First-principles data

When unstrained Ti2N (P42/mnm) is measured, the density is 4.913 g/cm³ (X-ray density). When unstrained Ti2N (α, tetragonal, I41/amd) is measured, a = 4.14, c = 8.805 Å. We ran r2SCAN on delta′-dititanium nitride (-3% (100) biaxial strain) and found that its c is 8.588 Å, its crystallographic density D$_{x}$ is 5.027 g/cc, its avg. NN distance r$_{NN}$ is 2.010 Å, its distance from nitrogen to the closest atom in its first coordination shell is 2.007 Å, its maximum first-shell N–neighbour separation r$_{max}$ is 2.112 Å and its lattice strain perpendicular to the (100) planes is 2.119 %.
When Be2Zn3S4Se (I-4m2) is calculated with HSE06, the calculated minimum direct energy gap is 3.908 eV.
When NiInSn (Ima2) (on the lattice of AgInSn) is calculated with r2SCAN+rVV10, the D(E) averaged from about 0.2 eV below to about 0.2 eV above E$_{F}$ is 0.664 states/eV per atom.
When CaPbCdO$_{2}$I$_{2}$ (Cm) is calculated with PBEsol, the bulk modulus B is 33 GPa.